Computed values

[PBE0-D3(BJ)/SMD//B3LYP-D4 with no outer waters] the aqueous equilibrium [Zr(C2H3O2)(OH)3(H2O)2] + C2H4O2 ⇌ [Zr(C2H3O2)2(OH)2(H2O)] + 2 H2O, ligand, in any protonation state: acetate (remark: not checked against measurements, and ωB97M-V/SMD's mean absolute error on binding constants is 8.1 log units): decimal logarithm of the equilibrium constant K at 25 °C = 3.1
[LC-ωPBE-D3(BJ)/SMD//B3LYP-D4 with no outer waters] [MoO2(O2)2]²⁻(aq) + H2O2(aq) ⇌ [MoO(O2)3]²⁻(aq) + H2O, ligand, in any protonation state: peroxide (remark: not checked against measurements, and ωB97M-V/SMD's mean absolute error on binding constants is 8.1 log units): decimal logarithm of the equilibrium constant K at 25 °C = 1.0
[PBE0-D3(BJ)/SMD//B3LYP-D4 with no outer waters] the aqueous equilibrium [NbO(OH)3(H2O)2] + NH3 ⇌ [NbO(NH3)(OH)3(H2O)] + H2O (remark: not checked against measurements, and ωB97M-V/SMD's mean absolute error on binding constants is 8.1 log units): decimal logarithm of the equilibrium constant K at 25 °C = 3.9
[ωB97M-V/C-PCM//B3LYP-D4 with no outer waters and a literature proton hydration energy] the aqueous equilibrium [TaO(OH)3(H2O)2] + NO3⁻ + H⁺ ⇌ [Ta(NO3)(OH)4(H2O)] + H2O, ligand, in any protonation state: nitrate (remark: not checked against measurements, and ωB97M-V/SMD's mean absolute error on binding constants is 8.1 log units): decimal logarithm of the equilibrium constant K at 25 °C = 3.9
[ωB97M-V/C-PCM//B3LYP-D4 with no outer waters and a literature proton hydration energy] ligand exchange reaction [TiOCl2(OH)2]²⁻ + Cl⁻ + H⁺ → [TiOCl3(OH)]²⁻ + H2O in water (remark: not checked against measurements, and ωB97M-V/SMD's mean absolute error on binding constants is 8.1 log units): decimal logarithm of the equilibrium constant K at 25 °C = 6.8
[ωB97M-V/SMD//B3LYP-D4 with 12 explicit outer waters plus a DLPNO-CCSD(T) correction found without them] aqueous conversion of TaO(OH)3(H2O)2, HCO3⁻ and H⁺ into Ta(HCO3)(OH)4(H2O) plus H2O, ligand, in any protonation state: carbonate (remark: not checked against measurements, and ωB97M-V/SMD's mean absolute error on binding constants is 1.8 log units): decimal logarithm of the equilibrium constant K at 25 °C = 3.0
[DLPNO-CCSD(T)/CBS//B3LYP-D4 plus ωB97M-V/SMD solvation with no outer waters] aqueous-phase ligand exchange between [WO2(OH)2(H2O)2] and H2O2 yielding [WO(O2)(OH)2(H2O)2] + H2O, ligand, in any protonation state: peroxide (remark: not checked against measurements, and ωB97M-V/SMD's mean absolute error on binding constants is 8.1 log units): decimal logarithm of the equilibrium constant K at 25 °C = 2.7
[r²SCAN-D4/SMD//B3LYP-D4 with no outer waters] aqueous-phase ligand exchange between [Ge(H3SiO4)(OH)3] and H4SiO4 yielding [Ge(H3SiO4)2(OH)2] + H2O, ligand, in any protonation state: silicate (remark: not checked against measurements, and ωB97M-V/SMD's mean absolute error on binding constants is 8.1 log units): decimal logarithm of the equilibrium constant K at 25 °C = -0.1